Hf₄Al₃ (space group Cmmm), neutral hafnium vacancy defect (15-fold site), periodic cell with 28 atoms
functional: r²SCAN
average nearest-neighbor outward relaxation at the defect site: 0.025 Å
max. displacement of host atoms: 0.075 Å